Simulation summary

ZnCdSiGeO6 (space group R3) was studied in HSE06@PBE, where its computed energy gap equals 3.87 eV. A (100)-oriented surface of RbO (rubidium oxide) (space group Immm, no. 71) (thickness t = 10.4 Å) was studied in TPSS (remark: doubtful: it includes the strain energy of another functional's geometry), where its surface energy σ equals 0.37 J m-2. A two-dimensional (2D) nanosheet of AlIn5Se6 (aluminum indium selenide) was studied in LAK (remark: doubtful), where its IP equals 6.18 eV. Within DFT-PBE, B20 manganese silicide (space group P213, no. 198) is found to have a D(E) averaged from about 0.4 eV below to about 0.4 eV above EF of 0.740 states/eV per atom, a spin polarization ratio near the Fermi energy of -26.53 % and a highest spin moment of any atom of 0.996 Bohr magnetons. Measurements on it find an ordered moment of 0.4 μB (B20, for Mn, approximate, helical ordered state). Within DFT (r2SCAN), manganese incorporated on the silicon sublattice in ordered Ge0.75Si0.25 (space group C2/m, no. 12) (on 1 of 12 sublattice sites) (remark: doubtful: the moment doesn't fit the electron count, so bands are partly filled on this k-mesh) is found to have a total spin magnetic moment of the cell of 3.498 Bohr magnetons and a highest spin moment of any atom of 3.579 Bohr magnetons. A neutral vacancy on the nitrogen sublattice in CNTiZr (space group P4/mmm, no. 123) (32-atom cell, chemical potentials of the pure elements) was studied in PET-MAD-S 1.6 (machine-learned potential), where its energy of formation equals 3.06 eV. Within MACE-MPA-0 (machine-learned potential), CaO6PbRuTi (space group I-4, no. 82) is found to have a formation enthalpy of -2.18 eV per atom. A two-dimensional (2D) nanosheet of As4Br3P3 was studied in hybrid DFT (HSE06) (remark: doubtful), where its IP equals 5.85 eV. Within DFT (r2SCAN), the (110) surface of LiI (space group Fm-3m) (10.6 Å film) is found to have a surface energy σ of 0.23 J m-2. Within r2SCAN+D3(BJ), Sc2SbAsSe4Te2 (space group Pm) is found to have a volume of 26.1 Å³ per atom. Within DFT (LDA), a (001) surface slab of molybdenum digermanide (about 12 Å thick, with arsenic in place of the outermost germanium) is found to have a work function φ of 5.02 eV. A (100)-oriented surface of Li-Mg compound Li2Mg (space group Cmcm, no. 63) (thickness t = 9.8 Å) was studied in DFT-PBEsol, where its D(E) averaged from about 0.2 eV below to about 0.2 eV above EF equals 0.546 states/eV per atom.